First-principles data

Calculations on gold bismuth fluoride (AuBi₂F₁₂) in P-1, #2 with r²SCAN+D3(BJ) yield a density of states within about 0.4 eV of the Fermi energy of 0.172 states/eV per atom.

Calculations on a (001) slab of potassium aluminum sulfide (KAlS₂) in C2/c, #15 (film 7.6 angstroms in thickness) with DFT-HSE06 yield a calculated E_gap of 4.04 eV.